DFT results

| crystal | space group | case | method | remark | result |
|---|---|---|---|---|---|
| rhombohedral CuGePSe | R3m | neutral antisite P on the Se sublattice (PSe), supercell size: 28 atoms | r2SCAN meta-GGA | - | D(E) averaged from about 0.4 eV below to about 0.4 eV above EF 0.207 states/eV per atom |
| tetragonal Sr2PdAg | P4/mmm | K incorporated on the Sr sublattice (KSr), 1 in every 16 substituted | GGA-PBEsol | - | substitution energy 1.14 eV |
| KLiTlSb | R3m | - | r2SCAN meta-GGA | - | orientationally averaged effective hole mass (harmonic average) 0.428 m_0 |
| trigonal NiAuAgIn2 | P3m1 | - | HSE06 hybrid DFT | doubtful: it includes the strain energy of another functional's geometry | formation enthalpy -0.07 eV/atom |
| tetragonal SrCuPtGe2 | I-4m2 | (100) facet, thickness t = 8.6 Å | GGA-PBEsol | - | D(E) averaged from about 0.2 eV below to about 0.2 eV above EF 0.451 states/eV per atom |
| orthorhombic HfIr2Ga | Fmmm | - | GGA-PBEsol | - | D(E) averaged from about 0.4 eV below to about 0.4 eV above EF 0.236 states/eV per atom; GH 95.58 GPa; VRH-averaged elastic modulus E 253.0 GPa; polycrystalline Poisson's ratio ν (Hill average) 0.324; vL (polycrystal) 4.633 km/s; S-wave velocity of the polycrystalline material 2.366 km/s |
| trigonal PdAuCuSn2 | P3m1 | (11-20) facet, thickness t = 8.8 Å | HSE06 hybrid DFT | - | work function 4.53 eV |
| MoInO4 | Cmmm | (010) surface, 13.6 Å film | vdW-DF-C09 | - | largest on-site spin moment 0.839 μ_B |
| Fe2Pd3Ni | - | (100) film, about 12 Å thick ({112} on the underlying tetragonal axes), with Co for the outermost Fe | HSE06 hybrid DFT | - | work function 4.30 eV |
| monoclinic CaCrF5 | C2/c | - | MS0 | - | net magnetic moment μ 0.43 μB per atom |
| Mg3CdZn4S8 | P3m1 | neutral Mg vacancy (site 2 of 3), 64-atom cell, from the pure elements | PET-OMat-S (machine-learned potential) | - | defect formation enthalpy ΔHf 5.01 eV |
| beta2-Na2ThF6 | - | neutral H interstitial (H(i)), vs. pure elements, 27 atoms/cell | GGA-PBEsol | - | defect formation enthalpy ΔHf 3.32 eV |